Calculated properties

We ran r2SCAN+rVV10//rev-vdW-DF2 on SiHF3 adsorbate on the silicon-terminated (112) face of tetragonal-phase MoSi2 (remark: the same calculation in rev-vdW-DF2 missed its lab check) and found that its adsorption energy (negative if bound) is -0.26 eV and its formation energy (against HF(g), SiH4(g) and H2(g)) is -4.42 eV.
When polar orthorhombic (Pca21) ZrO2 with Lu on 3.12% of the cation sites and Nb on 3.12% of the cation sites (stress-free, one quasi-random Zr30LuNbO64 cell, uniform polarization reversal through the tetragonal structure) is calculated with r2SCAN+rVV10 (remark: this method missed its lab check; real films switch at far lower fields), the intrinsic coercive field from the path's steepest slope (forward) is 10.4 MV/cm and the intrinsic coercive field from the path's steepest slope (backward) is 10.4 MV/cm.
When an O atom (bonded to 3 In and 1 Zn; 2.85 Å from the defect) at an O vacancy (charge 0; the missing O was bonded to 3 In and 1 Ga; nearest metals Ga at 1.6 Å, In at 1.8 Å, In at 2.4 Å, In at 2.7 Å and In at 3.4 Å) in amorphous phase of In-Ga-Zn-O with 3:1:1 cation stoichiometry is calculated with r²SCAN (remark: not checked against measurements; a learned potential made the glass; with the core hole its sign may differ), the initial-state O 1s binding-energy shift (relative to its element's mean in the defect-free film) is 0.26 eV and the initial-state O 1s binding-energy shift (relative to the same atom without the defect) is 0.25 eV.
When an O atom (bonded to 2 Ga and 1 Zn; 2.62 Å from the defect) at an O vacancy holding one H (charge -1; as H on metal; the missing O was bonded to 1 Ga and 2 Zn; nearest metals Zn at 1.6 Å, Ga at 1.7 Å, Zn at 2.1 Å, Zn at 2.8 Å and Zn at 3.7 Å) in amorphous InGaZnO4 of low density (5.24 g/cm³) is calculated with LAK on r2SCAN geometries (remark: such values missed their lab check; a learned potential made the glass; it may ionize in a larger cell; metals trap two of the electrons, and in HSE06 such forms are almost never as stable as charge +1; the sign means little, as η is near 1), the quadrupole coupling C_Q of ¹⁷O is -4.88 MHz.
We ran PBEsol ΔSCF on r2SCAN geometries on nitrogen on the oxygen site in C-type Sc2O3 (charge -1, atom: O with 4 Sc at 2.06 to 2.17 Å, 2.8 Å from the defect) (remark: such values missed their lab check) and found that its core-level O 1s binding-energy shift (relative to the perfect crystal) is -0.32 eV.
We ran r²SCAN on interstitial hydrogen in amorphous gallium zinc oxide (Ga:Zn = 5:1) (EF at CBM, ½H2 as reference state, 174-atom structure no. 4) (remark: a learned potential made the glass; not checked against measurements; includes a lasting rearrangement of the glass) and found that its formation energy at the most stable site (charge -1, as a hydroxyl beside two trapped electrons) is 0.35 eV.
We ran transition-state theory on rev-vdW-DF2//r2SCAN+rVV10 on the reaction Mo(MeCp)(CO)2(NO) → O* + C8H7MoNO2* (Mo(MeCp)(CO)2(NO) = dicarbonyl(methylcyclopentadienyl)(nitrosyl)molybdenum) on bare Co(0001) (0.84 nm² cell, gas at 10 Pa) (remark: this method missed its lab check on sticking probabilities; other bonds change too; with estimated vibrations) and found that its log10 of the net rate per site in s⁻¹, ignoring competing reactions (150 °C) is 4.2, its log10 of the net rate per site in s⁻¹, ignoring competing reactions (250 °C) is 4.2, its log10 of the net rate per site in s⁻¹, ignoring competing reactions (350 °C) is 4.1 and its log10 of the net rate per site in s⁻¹, ignoring competing reactions (450 °C) is 4.1.
We ran transition-state theory on rev-vdW-DF2//r2SCAN+rVV10 on the reaction O-H* + Zr(NMe2)4 → O-Zr(NMe2)3* + HNMe2 (with further changes of bonds; Zr(NMe2)4 = tetrakis(dimethylamido)zirconium) on amorphous SiO2 with 4.1 OH per nm² (1.45 nm² cell, gas at 10 Pa) (remark: this method missed its lab check on sticking probabilities; an upper limit; no saddle was found; one patch of a glass that a learned potential made; other bonds change too; the slab has a lower form) and found that its log10 of the net rate per site in s⁻¹, ignoring competing reactions (150 °C) is 4.2, its log10 of the net rate per site in s⁻¹, ignoring competing reactions (250 °C) is 4.1, its log10 of the net rate per site in s⁻¹, ignoring competing reactions (350 °C) is 4.1 and its log10 of the net rate per site in s⁻¹, ignoring competing reactions (450 °C) is 4.1.
When the reaction SiHI2* → SiHI* + I* on Si-terminated C49-TiSi2(021) (axes a < c < b) is calculated with harmonic transition-state theory on rev-vdW-DF2 (remark: this method missed its lab check on barriers; the surface itself rearranges; the saddle has no imaginary mode on a rigid slab), the log10 of the forward rate constant in s⁻¹ (200 °C) is 11.4, the log10 of the forward rate constant in s⁻¹ (300 °C) is 11.6 and the log10 of the forward rate constant in s⁻¹ (400 °C) is 11.7.
We ran r2SCAN+rVV10//rev-vdW-DF2 on the reaction Ru(EtCp)2* → Ru(cyclo[C(CHCH3)CHCHCHCH])(EtCp)* + H* on Ru(0001) precovered with 5.0 H per nm² (1.59 nm² of surface per periodic cell) (remark: the same calculation in rev-vdW-DF2 missed its lab check on clean surfaces' barriers; the search may have missed a lower arrangement of the layer; any barrier to entering the layer is left out) and found that its energy of the transition state relative to the gas-phase reactant is -1.34 eV.
We ran rev-vdW-DF2 on solid Hf(C6H10NO)2(NEt2)2 (C6H10NO has SMILES CN=C(C)C=C(C)[O-]) (molecular solid in C2/c, primitive cell of 2 formula units, assumed to pack like the corresponding zirconium compound) and found that its density is 1.509 g/cm³ and its lattice constant along the unique axis is 15.269 Å.
When the homogeneous gas reaction in which Rh(CH2CHCH2)(CO)2 and Si2H6 swap ligands to yield RhH(CO)2 and CH2CHCH2SiH2SiH3 is calculated with PBE0-D3(BJ)//ωB97X-D3(BJ) (remark: not checked against measurements), the reaction enthalpy at 298 K is 115.3 kJ/mol.
We ran HSE06 on an adatom of Hf on free-standing monolayer 1T-PtSe2 (remark: the same atoms are lower as another defect; such sites, shapes and spins missed their lab check) and found that its distance from the Hf atom to its nearest neighbour, Se (charge 0) is 2.44 Å, its Bader charge of the Hf atom (charge 0) is 1.98 e, its net spin moment (charge -1) is 1 μB, its distance from the Hf atom to its nearest neighbour, Se (charge -1) is 2.45 Å and its Bader charge of the Hf atom (charge -1) is 1.98 e.
When a 2D Ga2Se3 monolayer of the α-In2Se3 structure type (at -1% biaxial strain, in a form with sixfold metals and the middle anion moved along a lattice vector, on the polar form's lattice) is calculated with r²SCAN (remark: not checked against measurements), the energy relative to the polar form is 35.65 meV per 5-atom cell.
When adsorbed cyclo[CH2CH2CH2CH2CHCH] on the Si-terminated tetragonal WSi2(112) surface is calculated with r2SCAN+rVV10//rev-vdW-DF2 (remark: the same calculation in rev-vdW-DF2 missed its lab check on binding energies), the harmonic free energy of adsorption at 10 Pa (200 °C) is -0.16 eV, the harmonic free energy of adsorption at 10 Pa (300 °C) is 0.12 eV and the harmonic free energy of adsorption at 10 Pa (400 °C) is 0.40 eV.
We ran optB88-vdW//rev-vdW-DF2 on the reaction Ni(iPr-amd)2(g) + SiH2Cl2(g) → NiSi(s) + 2 CH3CH(CH3)NCCH2(g) + 2 CH3CN(g) + C2H2(g) + 4 H2(g) + 2 HCl(g) (iPr-amd: N,N'-diisopropylacetamidinate) (remark: this method missed its lab check, putting depositions too far uphill) and found that its electronic reaction energy is 9.12 eV, its reaction free energy with each gas at 1 bar (200 °C) is 1.30 eV, its reaction free energy with each gas at 1 bar (300 °C) is -0.06 eV and its reaction free energy with each gas at 1 bar (400 °C) is -1.42 eV.
We ran r2SCAN+rVV10 on Si-doped o-ZrO2 (Pca2₁) at 12.5% of the cation sites, with the dopants layered in successive adjacent cation planes perpendicular to a (σ = 0, Zr28Si4O64 simulation cell, monodomain, direction 1 = longest axis, direction 3 = +P defined from the fluorite structure) (remark: not checked against measurements; functionals disagree widely) and found that its piezoelectric constant d33 is -3.2 pm/V and its piezoelectric constant d33,f of a clamped film (along c) is -4.21 pm/V.
We ran RPBE ΔSCF on r2SCAN+rVV10 geometries on a C atom (bonded to H, 2 C and Mg; C-C 1.39 to 1.44 Å, C-Mg 2.40 Å) of intact adsorbed MgCp2 on O-covered Mo(110) (0.50 ML, threefold sites, 2×1) (adsorbed at an areal density of 0.89/nm²) (remark: its lab check passed, but had no case like this; partly dissociated, with a bond stretched by over 18%) and found that its core-level C 1s binding energy (from the Fermi level, calibrated to one measured line) is 283.90 eV.
When perovskite SrTiO3 with 2 Hf for Ti in 8 formula units (one quasi-random cell, stress-free, space group Cc) is calculated with PBEsol (remark: not checked against measurements; functionals give different space groups), the lowest zone-center optical phonon (40-atom cell, no LO-TO splitting) is 42 cm-1 and the highest zone-center optical phonon (40-atom cell, no LO-TO splitting) is 844 cm-1.
We ran ωB97M-V/SMD//B3LYP-D4 on the aqueous cleavage of the Si-As bond of Si(OH)3-AsH2 (a cluster model of arsenic-doped silicon) by F⁻ (microsolvated by 3 extra waters, 1 mol/L etchant, associative route) (remark: this method missed its lab check; in ωB97M-V/SMD it lies below a neighboring minimum, so is no barrier from that side) and found that its Gibbs energy of the second transition state relative to the separated reactants (Si-As breaks, 25 °C) is 24.6 kJ/mol.
We ran PBE0-D3(BJ) on the gas-phase reaction AsH3 → AsH2 + H and found that its As-H distance to the leaving ligand in the reactant is 1.518 Å, its total Wiberg-Mayer bond order to the leaving ligand is 1.00, its relaxed force constant of the bond that breaks is 284 N/m, its Bader charge on the leaving ligand in the reactant is -0.27 e and its electronic dissociation energy to unrelaxed fragments is 320 kJ/mol.
When gaseous SiH2(AsH3) (name: (arsine)dihydridosilicon) is calculated with binary-encounter-Bethe (BEB) theory on Hartree-Fock orbitals with an ωB97M-V threshold (remark: not checked against measurements), the electron-impact ionization rate coefficient (Maxwellian electrons, kT = 2 eV) is 8.2e-16 m³/s, the electron-impact ionization rate coefficient (Maxwellian electrons, kT = 3 eV) is 4.7e-15 m³/s, the electron-impact ionization rate coefficient (Maxwellian electrons, kT = 5 eV) is 2.3e-14 m³/s and the electron-impact ionization rate coefficient (Maxwellian electrons, kT = 10 eV) is 9.2e-14 m³/s.
We ran scalar-relativistic CCSD(T) on an isolated system of one neutral chromium atom and one neutral zirconium atom (lowest electronic state found, relative to the separated-atom limit) (remark: not checked against measurements; less sure, as one determinant describes the pair poorly) and found that its interaction energy (1.6 Å apart) is 2.059 eV.
We ran DD-r2SCAN on a vacancy of S next to a vacancy of S in zinc-blende ZnS (F-43m) (in its lowest form at each charge) (remark: not checked against measurements) and found that its transition level above valence band (0/-2) is 3.14 eV, its pressure coefficient of the transition level's height above the valence band (0/-2) is -39 meV/GPa and its pressure coefficient of the transition level's depth below the conduction band (0/-2) is 101 meV/GPa.
We ran CCSD(T)//ωB97X-D3(BJ) on dissociative electron attachment to gas-phase SeF2 yielding SeF⁻ + F (remark: not checked against measurements) and found that its thermochemical threshold energy at 0 K is 1.33 eV.
We ran r2SCAN on r2SCAN+rVV10 geometries on an isolated slab with 5 metal-atom layers built from bulk ferroelectric Pca21 HfO2 in the (111) orientation (polar axis along c, 6 H2O adsorbed on each surface per 45 Å² cell) (remark: not checked against measurements; some molecules are loosely bound and turn easily; sensitive to the arrangement of H) and found that its vacuum level at the polarization's positive face minus that at its negative face is -3.05 eV.
We ran optB88-vdW//r2SCAN+rVV10 on the reaction iPrOH → C3H7O* + H* (by C-H scission, on the surface's metal atoms; iPrOH = isopropanol) on clean TiN(100) (cell footprint 1.16 nm²) (remark: r2SCAN+rVV10 missed its lab check on barriers; its electronic state is in doubt) and found that its activation barrier (from the adsorbed state) is 1.82 eV.
When a freestanding 2.96 nm (110) film of AlIr (Pm-3m) (14-layer slab at 300 K, current in the [1-10] direction) is calculated with PBEsol + non-self-consistent spin-orbit coupling on rescaled r2SCAN geometries (remark: not checked against measurements), the ballistic conductance per width (Fermi level shifted by -0.2 eV) is 9.94 G₀/nm, the ballistic conductance per width (Fermi level shifted by -0.1 eV) is 9.81 G₀/nm, the ballistic conductance per width (Fermi level shifted by +0.1 eV) is 9.86 G₀/nm and the ballistic conductance per width (Fermi level shifted by +0.2 eV) is 11.0 G₀/nm.
When AlMe3 on H-terminated Si(100)-(2×1) with one H per dimer atom (molecular adsorbate, areal density 0.85 nm⁻²) is calculated with ωB97M-V//r2SCAN+rVV10 (remark: not checked against measurements; counts from the monomer, though the vapour can be largely dimers), the adsorption energy (negative if bound) is -0.58 eV.
When atomic Cl adsorbed on hydroxylated α-Al2O3(0001), with 15.3 bridging OH per nm² (areal density of adsorbates: 0.73 nm⁻²) is calculated with RPBE-D3//r2SCAN+rVV10 (remark: not checked against measurements), the adsorption energy (negative if bound) is -1.08 eV and the adsorption energy (against half a free Cl2 molecule) is 0.21 eV.
When the ruthenium interstitial in AlTa2C (P6_3/mmc) is calculated with r²SCAN (remark: not checked against measurements), the solution energy (against bulk Ru) is 1.33 eV.
When interstitial H in amorphous In-Ga-Zn oxide (In:Ga:Zn = 4:1:1) (Fermi level at the conduction band minimum, against ½H2) is calculated with r²SCAN (remark: a learned potential made the glass; not checked against measurements), the standard deviation over samples of the formation energy at the most stable site (charge +1) is 0.18 eV and the standard deviation over samples of the formation energy at the most stable site (charge -1, counting only the hydride at -1) is 0.19 eV.